Computed values

| Compound | Case | Theory | Remark | Activation barrier relative to the adsorbed reactants [eV] |
|---|---|---|---|---|
| α-cristobalite SiO2(101) with 4.9 single silanols per nm² | etch step (*O)3ZrF + HCl(g) → (*O)2ZrClF···*OH (HCl adding across the Zr-O back bond; Zr in place of the reacting Si atom), 1.63 nm² cell | rev-vdW-DF2//r²SCAN+rVV10 | r2SCAN+rVV10 missed its lab check on barriers; a lower adsorbed state, with the proton already passed, may exist | 0.23 |